Computed values

Calculations on antipolar orthorhombic (Pbca) Hf<sub>0.5</sub>Zr<sub>0.5</sub>O<sub>2</sub> doped with 3.12 cat.% Sr, charge-compensated by oxygen vacancies on 1.56% of the O sites (clamped to the polar phase's (111) plane at +3% biaxial strain, in its own lowest orientation, one quasi-random Zr16Hf15SrO63 cell) with r2SCAN+rVV10 yield an effective coordination number around Sr of 6.8, an average bond length of Sr of 2.504 Å, an effective coordination number around Hf of 6.6, an average bond length of Hf of 2.143 Å, an effective coordination number around Zr of 6.6 and an average bond length of Zr of 2.162 Å.